Calculated properties

r2SCAN+rVV10 gives Rb8PaO6 (space group R-3) an average Rb Bader charge of 0.70 e, an average Pa Bader charge of 2.84 e and an average O Bader charge of -1.38 e.

r2SCAN+rVV10 shifted to the HSE06 gap predicts that SrSc2Te4 (space group Cmcm, #63) has a na(589 nm) of 3.80, a RI at 589 nm (along b) of 3.67 and a RI at 589 nm (along c) of 3.82.

r2SCAN meta-GGA gives Nb2Ru5B2Sb (space group P4/mbm, #127) a R(450 nm) of 54 %, a R(550 nm) of 54 %, a R(633 nm) of 55 % and a R(650 nm) of 54 %.

r2SCAN+rVV10 gives YAgSn2Se4 (space group P2/m, #10) an average Ag Bader charge of 0.38 e, an average Y Bader charge of 1.93 e, an average Sn Bader charge of 0.96 e and an average Se Bader charge of -1.06 e.

r2SCAN meta-GGA predicts that TaMnFeGa (space group F-43m, #216) has a magnetization of 1.02 T and a spin polarisation at the Fermi level of 27 %.

r2SCAN meta-GGA predicts that Zr2Co (space group I4/mcm) has a largest sphere-integrated spin magnetic moment of 0.87 μB.

r2SCAN+rVV10 gives C17H12ClNO (space group P-1) an incompressibility of 12 GPa.

r2SCAN meta-GGA predicts that MnIr3 (space group C2/m, #12) has a total magnetic moment per atom of 0.0 Bohr magnetons per atom.